formula  space group  case  functional  remark  result
Ir(111) with one fcc-bound O atom per four top-layer Ir atoms (2×2 periodicity)  -  surface O atom (bonded to H and 2 Ir; donating an H bond to F; 0.4 Å above the adsorbate-free surface's top heavy atom) beside reacted HF (split into F (on Ir) and H (on O)), surface coverage 0.98 nm⁻²  r2SCAN ΔSCF on r2SCAN+rVV10 geometries  its lab check passed, but had no case like this; other products may be lower  binding energy Eb of the oxygen 1s level with respect to the Fermi energy after calibration to one experimental line 530.27 eV
the gas-phase dissociative electron attachment e⁻ + SnH3(iPr) → SnH2(iPr) + H⁻  -  -  r2SCAN-D4//ωB97X-D3(BJ)  not checked against measurements  thermochemical reaction threshold ΔE(0 K) 2.40 eV
gas-phase dissociative ionization e⁻ + RhCp(CO)(OH2) → RhCp(OH2) + CO⁺ + 2 e⁻  -  -  r2SCAN-D4//ωB97X-D3(BJ)  not checked against measurements  thermochemical reaction threshold ΔE(0 K) 16.31 eV
hydrogenated amorphous silicon nitride (SiN:H) with 20% H (modelled as Si44N62H26)  -  reaction Si-N + H2 → Si-H + H-N of one molecule with one Si-N bond, at one 1.75 Å bond picked for a low transition state, with the attacked Si bonded to 4 N, and the leaving N to 3 Si at angles of 116° and 133° to the bond  PBE0-D3(BJ) on r2SCAN+rVV10 geometries  the glass is a bond-switching model  calculated band gap at Γ of the host cell before the molecule is added 5.71 eV; calculated Γ-point electronic gap of the cell in the initial state (molecule in place, not yet reacted) 5.71 eV
aqueous cleavage of the Si-O bond of Si(OSi(OH)3)2(OH)-OSi(OH)3 (a cluster model of SiO2) by HF2⁻  -  explicit solvation by 3 further H2O, 1 mol dm⁻³ etchant, by an associative mechanism  r2SCAN-D4/SMD//B3LYP-D4  this method missed its lab check; the change with temperature is unreliable  log10 of the per-bond transition state theory rate in s⁻¹ at 80 °C in 1 M etchant 5.1
scandium rhodium carbide (ScRh₃C)  Pm3̄m  after r2SCAN structural relaxation  HSE06 + Boltzmann transport with a constant relaxation time  the same calculation in r2SCAN missed its lab check on Hall coefficients for a constant mean free path; its Fermi surface is small, so slight doping could change this greatly  ordinary low-field Hall coefficient RH at 295 K (negative for electrons) 234 ×10⁻¹⁰ m³/C
free-standing wurtzite (P6_3mc) ZnO(0001) slab with 2 cation layers  -  2×2 periodicity, ion pairs adsorbed at 2 per 36 Å², OH⁻ on the positive side and H⁺ on the negative side  HSE06 on r2SCAN+rVV10 geometries  not checked against measurements; rough, as the bare film leaves this phase  reaction energy relative to the bare film per pair of charges added to the surfaces, with uptake of H₂O (negative if favorable) -0.554 eV
Nb  Im3̄m  gallium on the niobium sublattice at the γus configuration for (110) slip by 1/2[11̄1]  RPBE on r2SCAN geometries  not checked against measurements  ΔE_seg (site adjacent to the fault plane, nearest position, negative = segregation favored) -0.047 eV
amorphous Al2O3 with 7.2 OH per nm²  -  Si2H6 adsorbed, 1.11 nm² cell, gas at 10 Pa  transition-state theory on rev-vdW-DF2//r2SCAN+rVV10  not checked against measurements; includes a surface proton's move; one patch of a glass that a learned potential made; the slab has a lower form  log10 θeq of the intact molecule at 250 °C, neglecting reactions -7.3
underdense amorphous InGaZnO₄ of density 4.75 g/cm³  -  In atom (bonded to 5 O at 2.08 to 2.18 Å), defect-free quenched configuration #5  r2SCAN with semicore states  such values missed their lab check, which had only other elements; a learned potential made the glass  nuclear quadrupole interaction constant C_Q(¹¹⁵In) -220 MHz
an isolated pair of neutral F and As atoms  -  lowest electronic state found, relative to the separate atoms  scalar-relativistic Hartree-Fock  not checked against measurements  interatomic potential at 1 Å 39.56 eV; interatomic potential at 1.1 Å 20.85 eV; interatomic potential at 1.2 Å 10.06 eV; interatomic potential at 1.3 Å 3.948 eV; interatomic potential at 1.4 Å 0.573 eV; interatomic potential at 1.5 Å -1.185 eV
gaseous SeCl(SH)⁺  -  doublet, cation of: chloro(sulfanyl)selenium  ωB97X-D3(BJ)  -  ZPE 0.309 eV
decomposition of adsorbed Ta(cyclo[CCHCHCHCH])(CO)₄ to adsorbed Ta(CO)₄ and adsorbed cyclo[CCHCHCHCH] on the aluminum-terminated (110) surface of Al₃Ta  -  -  rev-vdW-DF2  -  Ta-C bond length in the transition state (breaking bond) 3.14 Å; magnitude of the imaginary frequency at the transition state in the rigid-slab approximation 82 cm⁻¹; net charge on the adsorbate at the saddle point (Bader partitioning) -3.64 e; ΔE_ZPE‡ for the forward reaction -0.02 eV
wurtzite AlN:Zr with 6.25% cation-site substitution and 2.08% of cation sites vacant for charge compensation  -  (0001) monodomain film, in-plane biaxial strain +1%, a single quasi-random Al₄₄Zr₃N₄₈ configuration  PBEsol  not checked against measurements  elastic constant C11 329 GPa; elastic constant C12 127 GPa; elastic constant C13 110 GPa; elastic constant C33 265 GPa; elastic constant C44 109 GPa
pair of neutral Mn and Re atoms in vacuum  -  Φ = V/VC, with VC the bare-nucleus Coulomb repulsion, lowest electronic state found  scalar-relativistic r2SCAN  not checked against measurements  ratio of the interatomic potential to the unscreened nuclear Coulomb repulsion at 0.3 Å 0.115; ratio of the interatomic potential to the unscreened nuclear Coulomb repulsion at 0.35 Å 0.0887; ratio of the interatomic potential to the unscreened nuclear Coulomb repulsion at 0.4 Å 0.0687; ratio of the interatomic potential to the unscreened nuclear Coulomb repulsion at 0.45 Å 0.0538; ratio of the interatomic potential to the unscreened nuclear Coulomb repulsion at 0.5 Å 0.0428; ratio of the interatomic potential to the unscreened nuclear Coulomb repulsion at 0.6 Å 0.0278
gaseous IrOI  -  name: iodooxoiridium  PBE0-D3(BJ)//ωB97X-D3(BJ)  a ground state's spin is unsure  S–T gap E_triplet − E_singlet (without ZPVE) -0.02 eV